compound; symmetry; case; method; remark; work function [eV]
In2Sn; C2/m; (110) surface, 8.4 Å film; DFT (LDA); -; 4.30
rhombohedral AgCrTe2; R-3m; (10-10) face, 5.7 Å film; MS1; -; 5.00
Sc2Zr2N3; -; (001) slab, about 11 Å thick (on the ordered crystal's own axes), with Ti for the outermost Zr; DFT-HSE06; doubtful; 3.26
trigonal SnNi2Se3; P-3m1; (0001) face, 10.1 Å film; DFT-PBEsol; -; 4.57
Ca3IrAl3Si2; -; (10-10) slab, about 12 Å thick (on the ordered crystal's own axes), with Mg for the outermost Ca; HSEsol+SOC; -; 4.12
tetragonal Nb4CrN5; I4/m; (100) face, 10.3 Å film; DFT-PBEsol; -; 3.32
MgGa; P-6m2; (11-20) surface, 7.9 Å film; r²SCAN+SOC; -; 3.12
monoclinic La3Ni7Cu2; C2/m; (100) face, 12.3 Å film; DFT (LDA); -; 3.62
tetragonal CaZn2GaSi; I-4m2; (100) face, 4.0 Å film; DFT (LDA); -; 4.34
tetragonal Ba3Mg2; P4/mmm; (101) face, 12.6 Å film; DFT-r2SCAN; -; 2.67
ScZr5N6; C2/m; (010) surface, 14.5 Å film; r²SCAN+D3(BJ); -; 2.55
hexagonal Ti3AsSe3; P63/m; (11-20) face, 9.8 Å film; DFT-PBEsol; -; 4.36